We ran HSE06 on Cu2CdSnS2Te2 (C2, No. 5) and found that its mh* (harmonic average over directions) is 0.267 mₑ. When AgCuAsO4 (I-4, No. 82) (+1.5% shear strain between [100] and [001]) is calculated with r2SCAN+D3(BJ), the largest atomic spin magnetic moment is 0.655 Bohr magnetons, the strain energy per atom is 0.207 meV per atom and the shearing stress is 0.336 GPa. When RbLiZnS2 (C2/c, No. 15) is calculated with r2SCAN, the static relative permittivity is 8.8. We ran r2SCAN+D3(BJ) on In4Al2P3Sb3 (P3m1, No. 156) (+0.8% uniaxial strain along [11-20]) and found that its strain energy per atom is 0.310 meV per atom and its tension-positive uniaxial stress is 0.554 GPa.